First-principles data

Formula	Symmetry	Case	Theory	Remark	Result	expt.
Na2Ni5O10	C2/m	-	r2SCAN+U	-	volume per atom 11.3 A^3/atom	-
monoclinic K$_{8}$Ba$_{4}$Y$_{4}$Se$_{11}$SI$_{3}$Br	P2$_{1}$/m	-	r²SCAN	-	B$_{0}$ 25 GPa	-
hexagonal LiAl$_{3}$B$_{8}$	P6/mmm	-	r²SCAN	-	volume per atom 8.6 A^3/atom	-
ilmenite-type CuVO$_{3}$	R$\bar{3}$	-	HSE	-	volume per atom 10.2 A^3/atom	-
rhombohedral Hg$_{3}$Ta$_{4}$O$_{12}$	R3m	-	HSE	-	computed minimum direct band gap 2.76 eV	-
ScZrNb3C3N2	R3m	spin-orbit: if heavy	r²SCAN	-	Allen-Dynes logarithmic average frequency ω$_{ln}$ (r2SCAN, any SOC correction included) 22.1 meV; clean-limit London penetration depth (r2SCAN, with any spin-orbit correction) 67 nm; r2SCAN superconducting coherence length in the clean limit, including any spin-orbit correction 21 nm; relative spread of the superconducting gap over the Fermi surface (r2SCAN, with any SOC correction) 56 %; r2SCAN λ⟨ω²⟩ with spin-orbit correction where applied 1310 meV²	-
orthorhombic Sc$_{2}$TaC$_{3}$	Immm	-	r²SCAN	-	B$_{0}$ 214 GPa	-
hexagonal Ba$_{3}$SiO	P6$_{3}$/m	-	a learned potential, harmonic, on a structure that the potential relaxed and DFT didn't	-	MLIP-predicted lowest ω$_{opt}$(Γ) (< 0 if imaginary) 57 1/cm; ω$_{max}$(Γ) (MLIP, no LO-TO splitting) 382 1/cm; lowest phonon frequency at cell-doubling wavevectors from a machine-learning potential (negative if imaginary) 23 1/cm; MLIP minimum phonon frequency ω$_{min}$ (negative if imaginary, otherwise 0) 0 1/cm; phonon ω$_{max}$ (MLIP) 382 1/cm; first moment of the normalised phonon DOS from a machine-learned potential 136 1/cm	-
hexagonal LaSm$_{2}$Th$_{4}$N$_{7}$	P6$_{3}$/mmc	-	r²SCAN	-	density 10.10 g/cc; formation energy ΔE$_{cp}$ relative to the most competing phases 65 meV atom⁻¹; Fermi-level density of states 0.32 per eV per atom	-
rhombohedral Y$_{2}$PtB$_{3}$C$_{3}$Bi	R3	-	r²SCAN	-	density 6.83 g/cc; E$_{coh}$ 6.29 eV atom⁻¹; Fermi-level density of states 0.038 per eV per atom	-
trigonal YScTe$_{2}$	P$\bar{3}$m1	-	r²SCAN	-	formation energy per atom -1.44 eV atom⁻¹	-
rhombohedral Ba$_{2}$Ta$_{8}$Nb$_{7}$O$_{32}$	R3	-	r²SCAN	-	maximum atomic magnetic moment μ$_{max}$ 0.11 μ_B; saturation magnetic polarisation J$_{s}$ 0.02 T; unsigned degree of spin polarisation at E$_{F}$ 2 %	-
(170) orthorhombic Cu$_{3}$Al$_{4}$Si$_{4}$ surface	Ibam	-	r²SCAN	-	surface energy γ 1.01 J/m²	-
rhombohedral ordered Rb$_{1.5}$K$_{0.5}$LiFeF$_{6}$	R3m	-	r²SCAN	-	net magnetization 0.00 μB/atom	-
tetragonal ordered Mg$_{0.5}$Cd$_{0.5}$SnP$_{2}$	I$\bar{4}$	-	r2SCAN+rVV10	-	formation energy per atom -0.28 eV atom⁻¹	-
HgGa4As4Te	P1	-	G₀W₀@r2SCAN (with r2SCAN's spin-orbit coupling added)	-	computed minimum direct band gap (G0W0+SOC) 0.74 eV; computed ΔE$_{g}$ (direct minus fundamental, SOC-corrected G0W0) 0.00 eV	-
rhombohedral AgAlS$_{2}$	R3m	-	r2SCAN+rVV10	-	density 4.53 g/cc; formation energy ΔE$_{cp}$ relative to the most competing phases 69 meV atom⁻¹; E$_{coh}$ 4.10 eV atom⁻¹	AgAlS2 (chalcopyrite, I-42d): density = 3.93 g/cm³ (298 K)
NaNbO2F2	P21	(100) surface	r²SCAN	may be polar	surface energy γ 2.15 J/m²	-
monoclinic CaGe$_{5}$P$_{6}$Se$_{17}$S	Pc	-	r2SCAN+rVV10	-	volume per atom 25.0 A^3/atom	-
rhombohedral HgNiO$_{2}$	R$\bar{3}$m	-	r2SCAN+U	-	shear modulus 27 GPa; tensile modulus 75 GPa	-
tetragonal K$_{2}$Au$_{2}$Zn	I4/mmm	-	r²SCAN	-	median-to-maximum ratio of the plasma frequencies along the three principal axes 0.40; solar absorptance α$_{s}$ (flat surface) 43 %; visible light transmittance of a film 10 nm thick 91 %; Q$_{LSP}$ (−ε′/ε″) at 633 nm 5.23; reflectivity at 633 nm 33 %; reflectance contrast between polarisations at 633 nm 94 points	-
cubic Sc$_{2}$TcRu	Fm$\bar{3}$m	-	r2SCAN, with independent particles	-	film extinction coefficient at 365 nm 2.42; n (film, λ = 365 nm) 3.19	-
CuMgTiO4	Imma	-	HSE06, on the structure from r2SCAN+U, of the electrons alone, at long wavelengths	-	refr. index 2.045; double refraction 0.217	-
rhombohedral ordered PbHf$_{0.75}$Ti$_{0.25}$O$_{3}$	R3	-	DD-r2SCANH with spin-orbit coupling	-	computed band gap E$_{g}$ 4.17 eV	-
tetragonal ordered Hg$_{0.5}$Zn$_{0.5}$SnP$_{2}$	I$\bar{4}$2m	-	r2SCAN+rVV10	-	net magnetization 0.00 μB/atom	-
Cs2AuIn3Te6	C2/c	-	r2SCAN+rVV10	-	shear modulus 7 GPa; tensile modulus 20 GPa	-
rhombohedral SrPd$_{2}$Ge	R$\bar{3}$m	-	GGA-PBEsol	-	logarithmic average phonon frequency ω$_{log}$ 9.7 meV; clean-limit London penetration depth 39 nm; superconducting coherence length in the clean limit 988 nm; λ$_{ep}$⟨(ħω)²⟩ 73 meV²	-
(21$\bar{3}$0) hexagonal AuBe$_{2}$ surface	P6$_{3}$/mmc	-	r²SCAN	-	surface energy γ 1.58 J/m²	-
tetragonal Pt$_{2}$Ag$_{5}$H$_{4}$	I4/mmm	-	r2SCAN+D4	-	net magnetization 0.00 μB/atom	-
trigonal InTeBr	P3m1	-	r2SCAN+rVV10	-	net magnetization 0.00 μB/atom	-
NiSb2O4	P42/mbc	-	r2SCAN+U	-	B$_{0}$ 65 GPa	-
Ge4Te3Se	R3m	-	r2SCAN+rVV10	-	B$_{0}$ 37 GPa	-